Calculated properties

Crystal; Symmetry; Method; Remark; Formation energy [eV/atom]
WPd₈; I4/mmm; DFT-PBEsol; -; -0.14
BaMgAu; P4/nmm; vdW-DF3-opt1; doubtful: it includes the strain energy of another functional's geometry; -0.57